| crystal | theory | remark | result |
|---|---|---|---|
| amorphous Si0.82B0.18O0.24N1.11 | r2SCAN+rVV10 | a learned potential made the glass | mean Born charge (B) 2.11 e; mean Born charge (N) -2.35 e; mean Born charge (O) -1.99 e; mean Born charge (Si) 3.31 e |
| amorphous ZrO2-TiO2-Ga2O3-Al2O3 (24.9 mol% TiO2, 9.5 mol% Ga2O3 and 8.9 mol% Al2O3, balance ZrO2) | r2SCAN+rVV10 | a learned potential made the glass | mean Born charge (Al) 3.08 e; mean Born charge (Ga) 3.28 e; mean Born charge (O) -2.40 e; mean Born charge (Ti) 4.69 e; mean Born charge (Zr) 5.18 e |
| amorphous Se50As21Sb16Te13 | r2SCAN+rVV10 | a learned potential made the glass | mean Born charge (As) 1.68 e; mean Born charge (Sb) 3.06 e; mean Born charge (Se) -1.61 e; mean Born charge (Te) -0.32 e |
| amorphous Si oxynitride with 37% N | r2SCAN+rVV10 | a learned potential made the glass | mean Born charge (N) -2.11 e; mean Born charge (O) -1.77 e; mean Born charge (Si) 3.20 e |
| amorphous In0.43Zn0.39Sn0.18O1.395 | r2SCAN+rVV10 | a learned potential made the glass | mean Born charge (In) 3.25 e; mean Born charge (O) -2.11 e; mean Born charge (Sn) 3.90 e; mean Born charge (Zn) 2.16 e |
| amorphous Al2O3-Lu2O3 (32 mol% Lu2O3, balance Al2O3) | r2SCAN+rVV10 | a learned potential made the glass | mean Born charge (Al) 2.76 e; mean Born charge (Lu) 3.54 e; mean Born charge (O) -2.00 e |
| amorphous Si0.94Mg0.06O0.38N1.04 | r2SCAN+rVV10 | a learned potential made the glass | mean Born charge (Mg) 2.07 e; mean Born charge (N) -2.32 e; mean Born charge (O) -1.95 e; mean Born charge (Si) 3.23 e |
| amorphous S58Sb24Ge18 | r2SCAN+rVV10 | a learned potential made the glass | mean Born charge (Ge) 2.51 e; mean Born charge (S) -1.79 e; mean Born charge (Sb) 2.43 e |
| amorphous Al0.77Hf0.17Sr0.06O1.4N0.11 | r2SCAN+rVV10 | a learned potential made the glass | mean Born charge (Al) 2.76 e; mean Born charge (Hf) 4.42 e; mean Born charge (N) -2.31 e; mean Born charge (O) -1.99 e; mean Born charge (Sr) 2.55 e |
| amorphous Al2O3/Ta2O5-doped TeO2 (19.9 mol% Al2O3 and 4.3 mol% Ta2O5) | r2SCAN+rVV10 | a learned potential made the glass | mean Born charge (Al) 3.13 e; mean Born charge (O) -2.05 e; mean Born charge (Ta) 5.71 e; mean Born charge (Te) 3.96 e |
| amorphous La2O3-Nb2O5 (42 mol% Nb2O5, balance La2O3) | r2SCAN+rVV10 | a learned potential made the glass | mean Born charge (La) 4.30 e; mean Born charge (Nb) 5.39 e; mean Born charge (O) -2.47 e |
| amorphous Si0.66H0.34 (density 2.067 g/cm³) | r2SCAN+rVV10 | a learned potential made the glass | mean Born charge (H) -0.60 e; mean Born charge (Si) 0.31 e |